Within HSE06 with spin–orbit coupling, Bi2Se2S [R-3m] is found to have an intrinsic S at room temperature (DOS scattering model) of -143 μV/K, an intrinsic S at T = 600 K (DOS scattering model) of -117 μV/K and an intrinsic S at T = 900 K (DOS scattering model) of -101 μV/K.